DFT results

[rev-vdW-DF2] NO on a (2×1)-O overlayer at threefold hollows on Mo(110), θ_O = 1/2 ML, molecular adsorbate, areal density 0.89 nm⁻² (remark: a bond of the surface opens): d_min(N_ads-Mo_surf) = 2.01 angstrom